Calculated properties

Pd3IrGeSi3 (R3, rhombohedral) by PET-OMat-S (machine-learned potential) → lowest optical phonon frequency at Γ (imaginary shown as negative) 73.02 cm^-1
Ba2AgO2Br (R-3m, rhombohedral) by r²SCAN → E_form -2.23 eV atom⁻¹
Cs3NaS (Pm-3m, cubic) by PBEsol (remark: doubtful) → average ε∞ 8.222, directionally averaged long-wavelength refractive index 2.867
CrMoNi8 (P4/m) by HSE06 → bulk elastic modulus 242 GPa
Ni5Al (Cmmm, orthorhombic), -4.5% [001] uniaxial strain, lateral dimensions fixed by r²SCAN (remark: without LO-TO splitting) → top zone-centre optical mode 380 cm^-1
FeSeS (Pmn21, orthorhombic) by PBEsol → E_form -0.57 eV atom⁻¹
Al3P2As (Pmn21, orthorhombic) by PBEsol (remark: doubtful) → CBM effective mass 0.32 m₀
MnCoPtNi (Pmmm), +0.75% biaxial strain in the (001) plane by MACE-MPA-0 (machine-learned potential) → E_strain 1.193 meV atom⁻¹, average in-plane normal stress (+ tensile, − compressive) 1.952 GPa